Calculated properties

| Crystal | Space group | Functional | Mean distance between the tellurium site and the 2 closest atoms [Å] |
|---|---|---|---|
| C₈H₆Te₂ | No. 14 | r2SCAN+D3(BJ) | 2.071 |
| CAsF₅N₂OTe₂ | No. 14 | HSE06+D3 | 1.977 |